With DFT-HSE06, we obtain for BaCaC4N4S4 (space group C2) a softest optical mode frequency at q = 0 (negative if unstable) of 43.07 1/cm.